Simulation summary

When GeS₂ (Pc, #7) is calculated with MACE-MPA-0 (machine-learned potential), the ΔHf is -0.3 eV/atom. Experimentally, GeS2 (phase not stated) has a formation enthalpy of -125.4 kJ/mol (298 K).
We ran GGA-PBEsol on YCu₃P₂ (C2/m, #12) and found that its N(E) within ~0.4 eV of EF is 0.252 states/eV per atom, its Hill shear modulus is 39.34 GPa, its isotropic Young's modulus in the Voigt–Reuss–Hill (VRH) scheme is 105.1 GPa, its Poisson's ratio νH in the Hill approximation is 0.336, its longitudinal sound speed in the polycrystalline material is 4.926 km/s and its polycrystalline shear wave velocity is 2.450 km/s.